First-principles data

formula  space group  method  result
Heusler Cu2TiIn  Fm-3m  DFT (PBE)  enthalpy of formation -0.12 eV/atom
Sc2V3C5  C2/m  DFT (PBE)  density 4.94 g/cm3; energy relative to competing phases 142 meV atom⁻¹; cohesive energy of the solid 6.76 eV/atom; DOS at E_F 0.34 per eV per atom